[WC] Sr2CuMn3P4 (#115): net magnetization = 1.13 Bohr magnetons per atom